Density: theory against experiment

PrB6 (Pm-3m). Calculations give 4.954 g/cm³ with PBEsol, 4.81 g/cm³ with r²SCAN and 4.79 g/cm³ with PBE. In the lab it is 4.84 g/cm³ (cubic, 298 K) and 4.85 g/cm³ (cubic, CsCl type).

As4S4 (P21/c). Calculations give 3.84 g/cm³ with HSE06+D3. In the lab it is 3.56 g/cm³ (realgar), 3.52 g/cm³ (pararealgar) and 3.5 g/cm³ (pararealgar, from X-ray cell).

trigonal Te (P3221). Calculations give 6.616 g/cm³ with PBEsol, 6.736 g/cm³ with LDA and 5.817 g/cm³ with r²SCAN. In the lab it is 6.24 g/cm³ (hexagonal-rhombohedral, metallic) and 6.25 g/cm³ (hexagonal-rhombohedral).

LiBeP (P4/nmm). Calculations give 2.037 g/cm³ with PBEsol, 2 g/cm³ with PBE and 1.99 g/cm³ with r²SCAN. In the lab it is 1.98 g/cm³ (anti-PbFCl type).

gray antimony (Sb). Calculations give 6.782 g/cm³ with PBEsol, 6.399 g/cm³ with r²SCAN and 6.363 g/cm³ with PBE. Measurements give 6.69 g/cm³ (hexagonal, 293 K).

Nd2Pd3Ge5 (Ibam). Calculations give 8.46 g/cm³ with r²SCAN. Measurements give 8.601 g/cm³ (U2Co3Si5 type, single crystal, X-ray density, single-crystal X-ray diffraction).

rhombohedral Gd2Fe17 (R-3m). Calculations give 7.98 g/cm³ with r²SCAN and 8.17 g/cm³ with PBE. Experiment gives 8.024 g/cm³ (Th2Zn17 type, X-ray density).

LaAl4 (I4/mmm). Calculations give 3.949 g/cm³ with PBEsol, 3.86 g/cm³ with r²SCAN and 3.846 g/cm³ with PBE. In the lab it is 4.08 g/cm³ (tetragonal, X-ray density).

congolite (Fe3B7O13Cl). Calculations give 3.56 g/cm³ with r2SCAN+U. Measurements give 3.44 g/cm³ (congolite, X-ray) and 3.576 g/cm³ (trigonal boracite, 298 K, from X-ray cell, X-ray diffraction).

CdI2-type MgI2 (P-3m1). Calculations give 4.488 g/cm³ with r2SCAN+D3(BJ), 4.49 g/cm³ with r2SCAN+rVV10 and 4.595 g/cm³ with PBE+D3(BJ). Measurements give 4.48 g/cm³ (C6) and 4.43 g/cm³ (hexagonal).

MoB4 (P63/mmc). Calculations give 5.62 g/cm³ with r²SCAN and 5.63 g/cm³ with r2SCAN+rVV10. In the lab it is 6.176 g/cm³.

Eu2W3O12 (C2/c). Calculations give 7.32 g/cm³ with r²SCAN. In the lab it is 7440 kg/m³, or 7.44 g/cm³.

ErCl3 (C2/m). Calculations give 3.66 g/cm³ with r²SCAN, 3.92 g/cm³ with r2SCAN+rVV10 and 3.91 g/cm³ with optB86b-vdW. In the lab it is 3.77 g/cm³ (monoclinic, 298 K, X-ray density).

orthorhombic AgNO3. Calculations give 4.44 g/cm³ with r²SCAN, 4.34 g/cm³ with HSE06+D3 and 4.62 g/cm³ with r2SCAN+rVV10. In the lab it is 4.35 g/cm³ (orthorhombic).

Ni3V2O8 (Cmce). Calculations give 4.93 g/cm³ with r²SCAN, 4.85 g/cm³ with HSE06 and 4.98 g/cm³ with r2SCAN+rVV10. Measurements give 4.86 g/cm³ (powder, X-ray density, X-ray and neutron diffraction).

allochalcoselite (PbCu6O2(SeO3)2Cl5). Calculations give 4.54 g/cm³ with r2SCAN+U, 4.71 g/cm³ with r2SCAN+rVV10 and 4.7 g/cm³ with r2SCAN+U+rVV10. In the lab it is 4.606 g/cm³ (allochalcoselite, monoclinic, calculated from X-ray cell).